DFT results

CaPtO3 (No. 63), temperature: 300
functional: Boltzmann equation in PET-MAD, on a structure that the potential relaxed and DFT didn't
orientationally averaged κ_ph at room temperature from the BTE with MLIP force constants: 28.68 W m-1 K-1
average isotopically pure lattice thermal conductivity at room temperature (BTE, machine-learning potential): 29.13 W m-1 K-1
mean frequency-normalised phonon linewidth at room temperature from MLIP-based Boltzmann transport: 0.70 %
fractional contribution of the wave-like channel to κ_ph at room temperature from the BTE using a machine-learning potential (MLP): 0.58 %
MLIP-BTE ratio of four-phonon to total scattering for heat-conducting modes at room temperature: 4.9 %
Λ at κ_cum/κ_L = 0.5 (MLP-based phonon BTE, 300 K): 50.2 nm